Calculations on a neutral monovacancy (VSe) in trigonal selenium (space group P3221) (27-atom cell) with PBE+D3(BJ) yield a calculated widest gap near the Fermi level of 0.237 eV and a calculated gap between filled and empty levels of 0.000 eV. Experiment gives undoped Se (P3121) a band gap of 1.86 eV. With rSCAN, we obtain for antimony selenide (Sb2Se3) (space group Pnma) a hole mass (harmonic mean over directions) of 0.429 m_e. With MACE-MPA-0+D3(BJ) (machine-learned potential), we obtain for InSbSeTe2 (space group R3m) a volume of 29 Å³/atom. With DFT-PBEsol, we obtain for substitutional sulfur on the nitrogen site (SN) in InBNAs (space group P3m1) (11.1% S) a lattice constant a of 3.471 Å, a lattice constant c of 5.864 Å, a mean distance from the doped site to its nearest neighbour of 1.931 Å and a change in volume per atom of 3.403 %. With PBE0@PBE, we obtain for the (0001) surface plane of corundum-type indium oxide (4.9 Å film) a calculated smallest direct gap of 3.273 eV. Experiment gives bulk In2O3 (cubic, Ia-3) a band gap of 2.8 eV. With PET-OMat-S (machine-learned potential), we obtain for NbSi3C4 (space group P3m1) an energy of formation of 0.0 eV/atom. Calculations on germanium (Ge) (space group P63/mmc) with DFT-PBEsol yield a lattice constant a of 2.953 Å, a lattice constant c of 9.818 Å, a density of 6.508 g/cm³, a mean distance to the nearest neighbour of 2.953 Å and a shortest distance between two atoms of 2.953 Å. Experiment gives Ge (diamond type, Fd-3m) a density of 5.35 g/cm³. With DFT-PBE, we obtain for the (111) surface plane of cubic rubidium selenide (4.6 Å film) a surface energy of 0.1 J/m2. With DFT-PBEsol, we obtain for the (11-20) surface plane of Zr2IrAuSn2 (space group R3m) (4.5 Å film) a surface energy of 1.7 J/m2. Calculations on a neutral O vacancy (next to 1 Ga) in InGaZnO4 (space group R3m) (under +0.8% of biaxial strain in the (0001) plane (on the ordered crystal's own axes), 28-atom cell, from the pure elements) with DFT-r2SCAN yield a defect formation energy of 4.9 eV. Calculations on a neutral selenium-on-tellurium antisite defect (SeTe) (site 2 of 2) in In4TeSe2S (space group P3m1) (48-atom cell, from the pure elements) with PBE+D3(BJ) yield a defect formation energy of -0.6 eV. With PET-OMat-S (machine-learned potential), we obtain for Ni3Cd2Sn2 (space group C2/m) a volume of 18 Å³/atom. With PBE+D3, we obtain for the (10-10) surface of hcp Cd (space group P63/mmc) (7.6 Å film) a calculated band gap of 0.0 eV. Experimentally, bulk Cd (P63/mmc) has a band gap of 0 eV (a metal, no gap). With DFT-PBE, we obtain for the (010) surface plane of B2NAs (space group C2/m) (5.3 Å film) a calculated smallest direct gap of 0.558 eV. With DFT-PBEsol, we obtain for ZnCdV2O7 (space group C2) a transverse speed of sound in a polycrystal of 2.290 km/s and an elastic Debye temperature of 328.3 K. With DFT-r2SCAN, we obtain for the (100) surface plane of Os4Cd3Si3 (space group C2/m) (21.0 Å film) a mean distance to the nearest neighbour of 2.513 Å, a distance between the film's outermost nuclei of 19.59 Å and a shortest distance between two atoms of 2.354 Å. With MACE-MPA-0 (machine-learned potential), we obtain for SrHfZn4Sb4 (space group P2/m) (remark: doubtful: it relaxed to a cell whose proportions differ from the given one's by over 8%) an energy of formation of -0.2 eV/atom. With RPBE, we obtain for the (0001) surface of Rh2O3 (space group R-3c) (7.0 Å film) (remark: doubtful: it includes the strain energy of another functional's geometry) a surface energy of 0.9 J/m2. With DFT-PBEsol, we obtain for ScInGa2O6 (space group R3) a volume of 11 Å³/atom. Calculations on the (110) surface plane of CsCl-type HfRu (9.1 Å film) with DFT-PBEsol yield a surface energy of 2.6 J/m2. Calculations on ordered Sn0.2Si0.8C (space group P3m1) with DFT (LDA) yield a calculated widest gap near the Fermi level of 0.799 eV and a calculated gap between filled and empty levels of 0.799 eV. Calculations on a (110)-oriented film of zirconium carbide (ZrC) (about 8 Å thick) with PBE+rVV10L yield a work function of 3.6 eV. With SevenNet-0 (machine-learned potential), we obtain for the (100) surface plane of yttrium niobate (YNbO4) (space group P21) (10.2 Å film) a surface energy of 0.8 J/m2. With HSE06@PBE, we obtain for N substituting for O in alpha-quartz GeO2 (space group P3221) (5.56% N) (remark: doubtful) a calculated widest gap near the Fermi level of 3.215 eV. As measured, undoped GeO2 (hexagonal, quartz type, P3121) has a band gap of 6.6 eV. Calculations on a free-standing 2D crystal of ordered SnS0.75Se0.25 (space group Pm) (1 layer) with rev-vdW-DF2 (remark: doubtful) yield an electron affinity of 3.5 eV. Calculations on a (11-20)-oriented film of ordered Sc0.5Al0.5N (about 9 Å thick ({110} on the underlying cubic axes)) with DFT-PBE yield an electron affinity of 2.8 eV. With DFT-PBEsol, we obtain for the (110) surface plane of TiNbRu2 (space group P4/mmm) (4.3 Å film) a work function of 4.4 eV. Calculations on substitutional sulfur on the nitrogen site (SN) in ordered W0.5Mo0.5N (space group P63/mmc) (1 in 16) with DFT-PBE yield a substitution energy of 2.0 eV. With DFT-PBE, we obtain for the (001) surface of CsI3 (space group Pnma) (10.1 Å film) (remark: doubtful: it includes the strain energy of another functional's geometry) a surface energy of 0.1 J/m2. Calculations on BiGaCS (space group R3m) with HSE06@PBE yield a calculated smallest direct gap of 2.201 eV. Calculations on Ga3AlAs3Sb (space group Cm) with DFT-PBEsol yield a lowest optical phonon at the zone centre (negative if imaginary) of 50.48 cm⁻¹. With DFT-PBE, we obtain for VReS4 (space group P-6m2) a density of states within about 0.4 eV of the Fermi level of 0.732 states/eV per atom.